{"formula": "rhombohedral Ag2RuBr6", "sg": "R-3", "xc": "r2SCAN+rVV10", "bulk modulus B_0 [GPa]": 23}
{"formula": "CuNi9O10", "sg": "P-1", "xc": "DFT-r2SCAN", "bulk modulus B_0 [GPa]": 213}
{"formula": "cubic Pb3GeSe4", "sg": "Pm-3m", "xc": "r2SCAN+rVV10", "bulk modulus B_0 [GPa]": 56}
{"formula": "tetragonal Sc4Ag3Zn", "sg": "P4/mmm", "xc": "DFT-r2SCAN", "bulk modulus B_0 [GPa]": 87}
{"formula": "tetragonal Mo4FeB3", "sg": "I4/mcm", "xc": "DFT-r2SCAN", "bulk modulus B_0 [GPa]": 297}
{"formula": "orthorhombic Sc2AlSe", "sg": "Cmcm", "xc": "DFT-r2SCAN", "bulk modulus B_0 [GPa]": 80}
{"formula": "cubic V7Ge", "sg": "Pm-3", "xc": "DFT-PBEsol", "bulk modulus B_0 [GPa]": 198}
{"formula": "monoclinic In2SiS4", "sg": "C2/m", "xc": "DFT-r2SCAN", "bulk modulus B_0 [GPa]": 57}
{"formula": "triclinic Zn8Ti7SiN16", "sg": "P1", "xc": "DFT-PBEsol", "bulk modulus B_0 [GPa]": 174}
{"formula": "Ti10Sn3Sb3", "sg": "P-62m", "xc": "DFT-r2SCAN", "bulk modulus B_0 [GPa]": 115}
{"formula": "hexagonal Nb2AlB6", "sg": "P6/mmm", "xc": "DFT-r2SCAN", "bulk modulus B_0 [GPa]": 265}
{"formula": "monoclinic Sr5Ti2N6", "sg": "C2/c", "xc": "DFT-r2SCAN", "bulk modulus B_0 [GPa]": 72}
{"formula": "orthorhombic TaRhP", "sg": "Pnma", "xc": "DFT-r2SCAN", "bulk modulus B_0 [GPa]": 259}
{"formula": "cubic LaY31Ag32", "sg": "Im-3m", "xc": "DFT-r2SCAN", "bulk modulus B_0 [GPa]": 72}
{"formula": "α-ditantalum carbide", "xc": "DFT (LDA)", "bulk modulus B_0 [GPa]": 282}
{"formula": "rhombohedral Y2CoRu3", "sg": "R-3m", "xc": "r2SCAN+rVV10", "bulk modulus B_0 [GPa]": 160}
{"formula": "BaGeSi3O9", "sg": "Ama2", "xc": "DFT-r2SCAN", "bulk modulus B_0 [GPa]": 140}
{"formula": "hexagonal Nb2Fe3Co", "sg": "P63/mmc", "xc": "DFT-PBEsol", "bulk modulus B_0 [GPa]": 232}
{"formula": "Zr3Ga3Al", "sg": "C2/m", "xc": "r2SCAN+rVV10", "bulk modulus B_0 [GPa]": 123}
{"formula": "triclinic MnGa2", "sg": "P-1", "xc": "DFT-r2SCAN", "bulk modulus B_0 [GPa]": 73}
{"formula": "cubic PtGaSn", "sg": "F-43m", "xc": "r2SCAN+rVV10", "bulk modulus B_0 [GPa]": 124}
{"formula": "tetragonal MgNbN2", "sg": "I41/amd", "xc": "DFT-r2SCAN", "bulk modulus B_0 [GPa]": 249}
{"formula": "triclinic Hg8Cd3FeTe12", "sg": "P1", "xc": "r2SCAN+rVV10", "bulk modulus B_0 [GPa]": 43}
{"formula": "tetragonal CaAg5In", "sg": "I-4m2", "xc": "DFT-r2SCAN", "bulk modulus B_0 [GPa]": 77}
{"formula": "Sr4Ga6O12Te", "sg": "I-43m", "xc": "DFT-r2SCAN", "bulk modulus B_0 [GPa]": 80}
{"formula": "monoclinic CuSi2P3", "sg": "Cc", "xc": "DFT-r2SCAN", "bulk modulus B_0 [GPa]": 105}
{"formula": "hcp Ni", "sg": "P63/mmc", "xc": "DFT-r2SCAN", "bulk modulus B_0 [GPa]": 214, "experimental value": "Ni (phase not stated): bulk modulus 187.2 GPa (80 K)"}
{"formula": "rhombohedral Y2N", "sg": "R-3m", "xc": "r2SCAN+D4", "bulk modulus B_0 [GPa]": 81}
{"formula": "orthorhombic YNiAl2", "sg": "Cmcm", "xc": "DFT-PBEsol", "bulk modulus B_0 [GPa]": 98}
{"formula": "hexagonal BaGa(BO3)F2", "sg": "P63/m", "xc": "DFT-r2SCAN", "bulk modulus B_0 [GPa]": 78}
{"formula": "tetragonal Ni4Os3", "sg": "I4/mmm", "xc": "DFT-r2SCAN", "bulk modulus B_0 [GPa]": 277}
{"formula": "hexagonal Mg2IrAl3", "sg": "P63/mmc", "xc": "DFT-r2SCAN", "bulk modulus B_0 [GPa]": 108}